Simulation summary

| Crystal | Symmetry | Functional | Formation enthalpy [eV atom⁻¹] |
|---|---|---|---|
| tetragonal Co2Cr2NbV3 | I4mm | PET-OMat-S (machine-learned potential) | -0.1 |